DFT results

compound, symmetry, system, functional, remark, result
wurtzite AlN, P63mc, "As on Al's site, charge +1, spin 1/2, about Cs symmetry, nucleus: Al with 4 N at 1.88 to 1.90 Å, 4.68 Å from the atom with the most spin, mean of 2 alike", DD-PBE0 on HSE06 geometries, this charge is never the stable one, quadrupole coupling eQVzz/h of ²⁷Al 1.94 MHz; net spin on the atom (in its Voronoi cell) 0.002 electrons
α-Al2O3, -, "complex of H at an interstitial site and H at an interstitial site, charge -1, spin 1/2, about C1 symmetry, nucleus: Al with 6 O at 1.87 to 2.00 Å and 1 H at 1.91 Å, 1.91 Å from the atom with the most spin", DFT-HSE06, this charge is never the stable one, quadrupole coupling eQVzz/h of ²⁷Al -2.43 MHz; field-gradient asymmetry η 0.71; net spin on the atom (in its Voronoi cell) 0.004 electrons; net s spin on the atom (in its PAW sphere) -0.003 electrons; net d spin on the atom (in its PAW sphere) 0.006 electrons